DFT results

[LDA] Al2NP (P3m1, #156): G_H = 55.89 GPa, E_Hill = 145.4 GPa, C11 = 196.8 GPa, C12 = 73.07 GPa, C13 = 81.26 GPa, C33 = 238.7 GPa